Simulation summary

When the point defect V$_{S}$[0] (next to 3 In) in In$_2$GaS$_4$ in P3m1 (28-atom cell) is calculated with r²SCAN+D3(BJ), the average outward relaxation of the first-neighbor shell around the defect is -0.507 Å and the maximum atomic displacement in the host lattice is 0.511 Å.

When the point defect V$_{Al}$[0] in Al$_3$GaSb$_4$ in P$\bar{4}$3m (32-atom cell) is calculated with PBEsol, the average outward relaxation of the first-neighbor shell around the defect is -0.354 Å and the maximum atomic displacement in the host lattice is 0.370 Å.

When a neutral Se-on-Sn antisite in TiSnS3Se in P3m1 (24-atom cell) is calculated with PBE+D3(BJ), the average outward relaxation of the first-neighbor shell around the defect is -0.030 Å and the maximum atomic displacement in the host lattice is 0.037 Å.

We ran PBEsol on a neutral Au vacancy in AuCuO in Cmme (24-atom cell) and found that its average outward relaxation of the first-neighbor shell around the defect is -0.250 Å and its maximum atomic displacement in the host lattice is 0.252 Å.

We ran PBE on the point defect V$_{Co}$[0] in half-Heusler ZrCoBi (48-atom cell) and found that its average outward relaxation of the first-neighbor shell around the defect is -0.026 Å and its maximum atomic displacement in the host lattice is 0.034 Å.

We ran PBEsol on the point defect V$_{Mo}$[0] in CsAlMo$_2$O$_8$ (caesium aluminium molybdate) in P$\bar{3}$m1 (36-atom cell) and found that its average outward relaxation of the first-neighbor shell around the defect is -0.459 Å and its maximum atomic displacement in the host lattice is 0.833 Å.

When a neutral In-on-Ga antisite (site 2 of 4) in InGa4AlN6 in P3m1 (36-atom cell) is calculated with PBE, the average outward relaxation of the first-neighbor shell around the defect is 0.158 Å and the maximum atomic displacement in the host lattice is 0.187 Å.

When the point defect V$_{W}$[0] (site 1 of 2) in WMoN$_2$ in P3m1 (32-atom cell) is calculated with PBEsol, the average outward relaxation of the first-neighbor shell around the defect is 0.027 Å and the maximum atomic displacement in the host lattice is 0.181 Å.

We ran PBE on the point defect Al$_{Ga}$[0] in AlGaN$_2$ in R$\bar{3}$m (28-atom cell) and found that its average outward relaxation of the first-neighbor shell around the defect is -0.040 Å and its maximum atomic displacement in the host lattice is 0.041 Å.

We ran PBEsol on the point defect V$_{Al}$[0] in Al$_2$PSb in P$\bar{4}$m2 (32-atom cell) and found that its average outward relaxation of the first-neighbor shell around the defect is -0.265 Å and its maximum atomic displacement in the host lattice is 0.530 Å.

When the point defect V$_{Ge}$[0] (site 1 of 2) in 4H-germanium carbide (under -2% of biaxial strain in the (0001) plane, 32-atom cell) is calculated with PBEsol, the average outward relaxation of the first-neighbor shell around the defect is 0.145 Å and the maximum atomic displacement in the host lattice is 0.165 Å.

We ran PBE+D3(BJ) on the point defect V$_{Sb}$[0] (site 3 of 3) in BiSb$_3$Se$_2$Te$_4$ in Cm (30-atom cell) and found that its average outward relaxation of the first-neighbor shell around the defect is -0.032 Å and its maximum atomic displacement in the host lattice is 0.193 Å.

When the point defect V$_{Nb}$[0] in NbPtSSe$_3$ in P3m1 (24-atom cell) is calculated with PBE+D3(BJ), the average outward relaxation of the first-neighbor shell around the defect is -0.049 Å and the maximum atomic displacement in the host lattice is 0.188 Å.

When the point defect V$_{Sn}$[0] (site 1 of 3) in Sn$_3$GeO$_8$ in Pmmm (24-atom cell) is calculated with PBEsol, the average outward relaxation of the first-neighbor shell around the defect is 0.113 Å and the maximum atomic displacement in the host lattice is 0.155 Å.

When the point defect V$_{Se}$[0] (site 1 of 3) in Pt$_2$SSe$_3$ in P3m1 (24-atom cell) is calculated with PBE+D3(BJ), the average outward relaxation of the first-neighbor shell around the defect is -0.011 Å and the maximum atomic displacement in the host lattice is 0.072 Å.

When the point defect V$_{Pd}$[0] in Pd (palladium) in Fm$\bar{3}$m (27-atom cell) is calculated with PBE, the average outward relaxation of the first-neighbor shell around the defect is -0.043 Å and the maximum atomic displacement in the host lattice is 0.043 Å.

We ran PBEsol on the point defect V$_{C}$[0] (site 2 of 3) in Ti$_2$CN in Amm2 (24-atom cell) and found that its average outward relaxation of the first-neighbor shell around the defect is 0.081 Å and its maximum atomic displacement in the host lattice is 0.094 Å.

When the point defect Ni$_{Co}$[0] in CoNiCu in P3m1 (27-atom cell) is calculated with PBE, the average outward relaxation of the first-neighbor shell around the defect is 0.004 Å and the maximum atomic displacement in the host lattice is 0.011 Å.

We ran PBE on the point defect V$_{N}$[0] (site 1 of 8) in SiGe$_5$N$_8$ in Pm (28-atom cell) and found that its average outward relaxation of the first-neighbor shell around the defect is -0.076 Å and its maximum atomic displacement in the host lattice is 0.332 Å.

When the point defect V$_{O}$[0] (site 5 of 6) in Mg$_5$ZnO$_6$ in Cm (36-atom cell) is calculated with PBEsol, the average outward relaxation of the first-neighbor shell around the defect is -0.009 Å and the maximum atomic displacement in the host lattice is 0.235 Å.

We ran PBEsol on a neutral Mg vacancy in MgZn3O4 in Pmm2 (under -1% of biaxial strain in the (001) plane, 32-atom cell) and found that its average outward relaxation of the first-neighbor shell around the defect is 0.188 Å and its maximum atomic displacement in the host lattice is 0.198 Å.

We ran PBEsol on the point defect V$_{Ba}$[0] in BaTaO$_3$ in Pm$\bar{3}$m (35-atom cell) and found that its average outward relaxation of the first-neighbor shell around the defect is 0.048 Å and its maximum atomic displacement in the host lattice is 0.051 Å.

When the point defect Co$_{V}$[0] in VMoCo$_2$Si$_2$ in P$\bar{4}$m2 (24-atom cell) is calculated with PBE, the average outward relaxation of the first-neighbor shell around the defect is 0.096 Å and the maximum atomic displacement in the host lattice is 0.096 Å.

When a neutral Se vacancy (site 2 of 3) in NbWSe3Te in P3m1 (24-atom cell) is calculated with PBE+D3(BJ), the average outward relaxation of the first-neighbor shell around the defect is 0.166 Å and the maximum atomic displacement in the host lattice is 0.200 Å.

We ran LDA on the point defect V$_{Na}$[0] (site 2 of 4) in Na$_4$SiGeO$_6$ in Cm (24-atom cell) and found that its average outward relaxation of the first-neighbor shell around the defect is 0.151 Å and its maximum atomic displacement in the host lattice is 0.247 Å.

When the point defect V$_{Zn}$[0] in Mg$_2$CdZnO$_4$ in P3m1 (32-atom cell) is calculated with PBEsol, the average outward relaxation of the first-neighbor shell around the defect is 0.184 Å and the maximum atomic displacement in the host lattice is 0.223 Å.

We ran PBEsol on the point defect V$_{O}$[0] (site 1 of 2) in GaAlO$_3$ in R32 (40-atom cell) and found that its average outward relaxation of the first-neighbor shell around the defect is -0.097 Å and its maximum atomic displacement in the host lattice is 0.329 Å.

When a neutral Cl vacancy in AgCl in Immm (under +3% of biaxial strain in the (110) plane, 32-atom cell) is calculated with PBE, the average outward relaxation of the first-neighbor shell around the defect is -0.736 Å and the maximum atomic displacement in the host lattice is 0.767 Å.

When the point defect V$_{Se}$[0] (site 2 of 2) in PtSSe in P3m1 (24-atom cell) is calculated with PBE+D3(BJ), the average outward relaxation of the first-neighbor shell around the defect is 0.001 Å and the maximum atomic displacement in the host lattice is 0.034 Å.

When a neutral Sb vacancy (next to 4 In) in In4Ga3As4Sb3 in P1 (28-atom cell) is calculated with PBEsol, the average outward relaxation of the first-neighbor shell around the defect is -0.376 Å and the maximum atomic displacement in the host lattice is 0.802 Å.

When the point defect V$_{O}$[0] in Ni$_8$CO in P4/mmm (40-atom cell) is calculated with PBEsol, the average outward relaxation of the first-neighbor shell around the defect is -0.133 Å and the maximum atomic displacement in the host lattice is 0.140 Å.

We ran PBEsol on the point defect V$_{N}$[0] in wurtzite aluminium nitride (36-atom cell) and found that its average outward relaxation of the first-neighbor shell around the defect is -0.028 Å and its maximum atomic displacement in the host lattice is 0.033 Å.